DFT results

According to r2SCAN, Ti2TaN2 (space group C2/m) has an E_f of -1.56 eV per atom.